| compound | symmetry | case | method | remark | result |
|---|---|---|---|---|---|
| Al3BP3Sb | Amm2 | - | evGW0@PBEsol | - | calculated smallest direct gap 1.520 eV |
| rhombohedral Al4 As4 Cd1 S1 | R3m, rhombohedral | - | LDA | - | hole conductivity effective mass (directional harmonic mean) 0.272 m_e |
| rhombohedral Al1 Bi3 Se6 | R3m, rhombohedral | - | rVV10 | - | lowest zone-centre optic mode frequency (negative when imaginary) 18.55 1/cm |
| Sn2Ge3S2Te3 | Cm | - | HSE06 | without LO-TO splitting | highest phonon wavenumber at q = 0 (without LO–TO splitting) 255 1/cm |
| alpha-mercury sulfide | - | sheared by +0.75% between the [0001] and [1$\bar{1}$00] axes | LDA | - | strain energy 0.121 meV atom⁻¹; shear stress 0.250 GPa |
| trigonal C3 Mo2 Nb3 Ta1 | P3m1, trigonal | - | GGA-PBEsol | - | formation energy per atom -0.46 eV atom⁻¹ |
| cubic Fe4 Sc1 Ti1 | F$\bar{4}$3m, cubic | - | GGA-PBEsol | doubtful | formation energy per atom -0.31 eV atom⁻¹ |
| tetragonal Ga1 N1 Sr2 Ti1 | P4/mmm, tetragonal | - | GGA-PBEsol | - | net spin moment 0.19 μ_B/atom |
| cubic Ag3 Pd1 | Pm$\bar{3}$m, cubic | - | vdW-DF3-opt1 | doubtful | near-Fermi-level density of states (DOS, window half-width ≈ 0.2 eV) 0.267 states/eV per atom; average Fermi velocity 9.096 10⁵ m/s |
| rhombohedral Al1 Ba1 Pd1 Zn1 | R3m, rhombohedral | - | HSE06 | - | formation energy per atom -0.55 eV atom⁻¹ |
| tetragonal Ba1 Cl1 La1 O2 | P4mm, tetragonal | - | r²SCAN | - | lowest zone-centre optic mode frequency (negative when imaginary) 91.92 1/cm; mean phonon thermal conductivity κ$_{ph}$ at a temperature of 300 K 5.618 W/mK; phonon thermal conductivity κ$_{ph}$ in the plane normal to c at 300 K 7.489 W/mK; lattice thermal conductivity in the c direction at 300 K 1.875 W/mK; direction-averaged lattice contribution to the thermal conductivity at 300 K with every element isotopically pure 5.636 W/mK |
| Ti2PtS3Se3 | P3m1 | on the lattice of Sn2PtS3Se3 | HSE06+D3(BJ) | - | calculated E$_{gap}$ 0.47 eV |